free-standing brookite TiO2(210) slab with 4 cation layers, indexed with a = 9.2 Å, b = 5.4 Å, c = 5.1 Å, coverage of 7 H2O per 73 Å² on each surface by r2SCAN+rVV10 (remark: not checked against measurements) => tensile (+) or compressive (−) surface stress along the cell's 5.12 Å axis 0.09 N/m, τ⊥ (surface stress normal to the 5.12 Å cell edge, tension positive) 0.44 N/m, absolute in-plane shear surface stress parallel to the 5.12 Å cell edge 0.00 N/m